Calculated properties

AuV₅ [Cmmm] was studied in RPA@r²SCAN, where its formation energy equals -0.04 eV per atom. Pt₄PdLa [Cmmm] was studied in r2SCAN, where its formation energy equals -0.78 eV per atom. Within rVV10, MoReS3Se [P3m1] is found to have a formation energy of -0.58 eV per atom. InZn₂AgSe₄ [I-42m] was studied in PET-MAD-S 1.6 (machine-learned potential), where its formation energy equals -0.68 eV per atom. Within r2SCAN, Sc2Pd4ZnGa [P4/mmm] is found to have a formation energy of -0.85 eV per atom. ordered Mg₀.₅Hg₀.₂₅Zn₀.₂₅S [I-42m] was studied in vdW-DF2, where its formation energy equals -1.13 eV per atom. Zn₃AuNi₂ [P4/mmm] was studied in PBEsol, where its formation energy equals -0.24 eV per atom. SnGe₂Sb₂Te₆ [R3m] was studied in r²SCAN+rVV10, where its formation energy equals -0.10 eV per atom. Within TM, CuSiAsTe [R3m] is found to have a formation energy of 0.08 eV per atom. Within HSE06, Ta₄CN [C2/m] is found to have a formation energy of -0.87 eV per atom. ordered Mg₀.₈Zn₀.₂S₀.₄Te₀.₆ [Imm2] was studied in MACE-MPA-0 (machine-learned potential), where its formation energy equals -0.97 eV per atom. Within PET-MAD-S 1.6+D3(BJ) (machine-learned potential), Al₂SrS₄ [I422] is found to have a formation energy of -1.76 eV per atom.